Computed values

Calculations on NiVF6 (R-3) with r2SCAN+rVV10 yield an electron effective mass of 20.96 electron masses. Calculations on the (001) surface plane of tetragonal CuHfGe2 (No. 129) with r²SCAN yield a surface energy of 1.8 J/m². With r2SCAN+rVV10, we obtain for orthorhombic V2MnO5 (No. 63) a magnetic moment of 0.0 μB per atom. With r²SCAN, we obtain for rhombohedral Na2PbB2O6 (No. 148) a shear modulus of 42 GPa and a Young's modulus of 107 GPa. Calculations on the (100) surface plane of monoclinic Bi2Ba2O5 (No. 14) with r2SCAN+rVV10 yield a semilocal electron affinity of 2.76 eV and a semilocal ionisation energy of 4.94 eV. With RPBE, we obtain for the (211) surface of Au (Im-3m) an adsorption energy of H by RPBE of 0.43 eV, an adsorption energy of Cl by RPBE of 0.14 eV and an adsorption energy of H less that of Cl by RPBE of 0.29 eV. With r2SCAN+rVV10, we obtain for trigonal Nd2TeS2 (No. 164) (remark: 4f moments left out) a magnetic moment of 0.0 μB per atom. Calculations on the (20-21) surface plane of hexagonal Sn2PtHf6 (No. 189) with r²SCAN yield a surface energy of 1.9 J/m². Calculations on cubic Mg2GeO4 (No. 227) with HSE yield a computed band gap of 5.2 eV. When Mg2GeO4 (spinel, Fd-3m) is measured, the optical gap is 5.1 eV (film, spectroscopic ellipsometry). With r²SCAN, we obtain for Cd2PCl2 (P21/c) an electronic permittivity by r2SCAN of 5.12. With HSE, we obtain for monoclinic Nb32Mg15CaO96 (No. 5) a computed band gap with spin-orbit coupling of 5.22 eV. With r²SCAN, we obtain for triclinic Ir17La27Si (No. 1) a formation energy of -0.7 eV per atom. Calculations on orthorhombic Mo13V3 (No. 38) with r²SCAN yield a formation energy of -0.1 eV per atom. With r²SCAN, we obtain for tetragonal Nb2Ge (No. 140) a bulk modulus of 189 GPa. With r²SCAN, we obtain for N_{i} in tetragonal Al5Co (No. 140) a binding energy of one added N atom of 1.42 eV, a volume that one added N atom takes up of 1.8 Å³ and a change of the cell's net moment with one N atom added of 0.00 μB. Calculations on triclinic Fe38O39 (No. 2) with r2SCAN+U yield a shear modulus of 62 GPa and a Young's modulus of 167 GPa. With r²SCAN, we obtain for the (110) surface plane of monoclinic W8Ti8Tl7LiO40F8 (No. 8) (remark: may be polar) a surface energy of 1.0 J/m². With r²SCAN, we obtain for tetragonal Ho5SiS4 (No. 87) (remark: 4f moments left out) a magnetic moment of 0.0 μB per atom. With r²SCAN, we obtain for C49 TiSi2 (Cmcm) a magnetic moment of 0.0 μB per atom. Calculations on the (10-10) surface plane of hexagonal MgSc2O (No. 194) with r2SCAN+rVV10 yield a work function of 3.5 eV. With the study of doping limits (r2SCAN, against HSE06's band edges), we obtain for Ba2Cu2O3 (C2/m) a p-type doping limit above the valence-band top of 0.56 eV. Calculations on Rb3OCl (Pnma) with r2SCAN+rVV10 yield an elongation of the equilibrium shape of 1.14, a flatness of the equilibrium shape of 1.218, a share of the equilibrium shape on its main form of face of 34 %, a mean surface energy of the equilibrium shape of 0.28 J/m², a formation energy of a 5 nm particle of -1.532 eV per atom and a sphericity of the equilibrium shape of 0.91. Calculations on monoclinic ZrAg2Te3 (No. 12) with r²SCAN yield a formation energy of -0.6 eV per atom. Calculations on tetragonal GaNi4Fe3 (No. 139) with r²SCAN yield an elongation of the equilibrium shape of 1, a flatness of the equilibrium shape of 1.04, a mean surface energy of the equilibrium shape of 2.08 J/m², a formation energy of a 5 nm particle of 0.031 eV per atom and a sphericity of the equilibrium shape of 0.93.